Task: estimate the r2SCAN meta-GGA result for Ta2O5 (tantalum(V) oxide) [#59] (-0.75% [010] uniaxial strain).
Answer: electron effective mass 0.49 m₀

Q: What does DFT (PBE) give for hexagonal tungstic oxide [#191]?
A: The electron effective mass is 0.26 m₀.
Measurements on WO3 (P21/c) find an electron mass of 0.9 m_e (298 K, approximate value).

Q: What does DFT-LDA give for SnSi4C5 [#119] (-1.5% biaxial strain parallel to (100)) (remark: doubtful)?
A: The electron effective mass is 0.38 m₀.

Task: estimate the r2SCAN meta-GGA result for CaMgNH [C2].
Answer: electron effective mass 1.33 m₀

Q: What does DFT (PBEsol) give for cubic perovskite barium titanium oxide (uniaxial [111] strain of +2%, laterally clamped)?
A: The electron effective mass is 0.58 m₀.
Experimentally, unstrained BaTiO3 (P4mm) has an electron mass of 6.5 m_e.

Q: What does r2SCAN+D3(BJ) give for WMo3S4Se4 [P3m1] (+2% biaxial strain in the (0001) plane, other dimensions held) (remark: doubtful: the gap is so narrow that the bands may be inverted)?
A: The electron effective mass is 0.56 m₀.

Q: What does PBE+U give for HfSnO4 [Pmc21] (on the lattice of HfTiO4)?
A: The electron effective mass is 0.68 m₀.

Task: estimate the DFT (PBE) result for GaB2N2P [#156].
Answer: electron effective mass 0.33 m₀

Task: estimate the r2SCAN meta-GGA result for LaYSc2O6 (lanthanum yttrium scandium oxide) [#123].
Answer: electron effective mass 0.61 m₀

Task: estimate the DFT (PBEsol) result for Cu3PS4 (copper thiophosphate) [#31] (remark: doubtful).
Answer: electron effective mass 0.60 m₀

Task: estimate the DFT (PBEsol) result for CaFe2O4-type Co2CaO4 (uniaxial [100] strain of +1%, laterally clamped).
Answer: electron effective mass 1.50 m₀

Task: estimate the DFT (PBE) result for SnSi3O8 [#71].
Answer: electron effective mass 0.33 m₀